Calculated properties

DFT (r2SCAN) run on tetragonal AcTaO4 [No. 88] finished: electronic permittivity by r2SCAN = 3.87
DFT (r2SCAN) run on cubic RbKMg2F6 [No. 225] finished: electronic permittivity by r2SCAN = 2.08
DFT (r2SCAN) run on rhombohedral Cu3ScS3 [No. 148] finished: electronic permittivity by r2SCAN = 10.55
DFT (r2SCAN) run on orthorhombic BaPbHgF6 [No. 44] finished: electronic permittivity by r2SCAN = 2.93
DFT (r2SCAN) run on ZrIBr [P21/m] finished: electronic permittivity by r2SCAN = 12.06
DFT (r2SCAN) run on Fr2NaAcCl6 [Fm-3m] finished: electronic permittivity by r2SCAN = 2.56
DFT (r2SCAN) run on NaSbSe2 [P-1] finished: electronic permittivity by r2SCAN = 9.53
DFT (r2SCAN) run on tetragonal sodium carbide (Na2C2) [No. 142] finished: electronic permittivity by r2SCAN = 2.52
DFT (r2SCAN) run on monoclinic Si3ON3H [No. 9] finished: electronic permittivity by r2SCAN = 3.06
DFT (r2SCAN) run on monoclinic lithium zinc silicate (Li2ZnSiO4) [No. 7] finished: electronic permittivity by r2SCAN = 2.84
DFT (r2SCAN) run on Mg(PO2F2)2·2H2O [P-1] finished: electronic permittivity by r2SCAN = 2.11
DFT (r2SCAN) run on rhombohedral potassium metaphosphate (KPO3) [No. 160] finished: electronic permittivity by r2SCAN = 2.20
DFT (r2SCAN) run on rhombohedral perovskite lanthanum gallate finished: electronic permittivity by r2SCAN = 4.65
DFT (r2SCAN) run on orthorhombic Li2ZnTiO4 [No. 20] finished: electronic permittivity by r2SCAN = 3.32
DFT (r2SCAN) run on monoclinic Rb2GeSe3 [No. 12] finished: electronic permittivity by r2SCAN = 3.97
DFT (r2SCAN) run on monoclinic Sr4PbCeO8 [No. 10] finished: electronic permittivity by r2SCAN = 4.17
DFT (r2SCAN) run on orthorhombic mercury(I) tellurite (Hg2TeO3) [No. 28] finished: electronic permittivity by r2SCAN = 4.99
DFT (r2SCAN) run on rhombohedral CsIrS2 [No. 160] finished: electronic permittivity by r2SCAN = 8.11
DFT (r2SCAN) run on zavaritskite (bismuth oxyfluoride) finished: electronic permittivity by r2SCAN = 4.52
DFT (r2SCAN) run on cubic CsGaO2 [No. 227] finished: electronic permittivity by r2SCAN = 3.22
DFT (r2SCAN) run on tetragonal BaAuTeF [No. 129] finished: electronic permittivity by r2SCAN = 7.41
DFT (r2SCAN) run on orthorhombic RbBaPS4 [No. 62] finished: electronic permittivity by r2SCAN = 3.92
DFT (r2SCAN) run on Li2SiTeO6 [P-31c] finished: electronic permittivity by r2SCAN = 3.22
DFT (r2SCAN) run on 2H-WSeS [P63mc] finished: electronic permittivity by r2SCAN = 10.54
DFT (r2SCAN) run on orthorhombic SrMgSi [No. 62] finished: electronic permittivity by r2SCAN = 15.90
DFT (r2SCAN) run on triclinic Li4Pt5O12 [No. 2] finished: electronic permittivity by r2SCAN = 5.41
DFT (r2SCAN) run on BaSO4 [Pnma] finished: electronic permittivity by r2SCAN = 2.70
DFT (r2SCAN) run on orthorhombic Li2CuVO4 [No. 31] finished: electronic permittivity by r2SCAN = 5.19
DFT (r2SCAN) run on tetragonal TlAlF6 [No. 91] finished: electronic permittivity by r2SCAN = 1.91
DFT (r2SCAN) run on beta-hafnium nitride bromide finished: electronic permittivity by r2SCAN = 5.32
DFT (r2SCAN) run on cubic RbKO [No. 215] finished: electronic permittivity by r2SCAN = 3.10
DFT (r2SCAN) run on monoclinic CsLiCd3O4 [No. 8] finished: electronic permittivity by r2SCAN = 4.57